First-principles data

r²SCAN+U predicts that iron fluoride (Fe$_5$F$_{12}$) (space group #65) has a volume of 12.8 Å³/atom.
r²SCAN gives LaV2Si2C (space group P4/mmm) a volume of 15.6 Å³/atom.
r²SCAN gives lithium magnesium nickel oxide (Li$_2$MgNi$_3$O$_6$) (space group #12) a volume of 8.6 Å³/atom.
r²SCAN+D4 predicts that BiAsI4Cl2 (space group P-1) has a volume of 37.9 Å³/atom.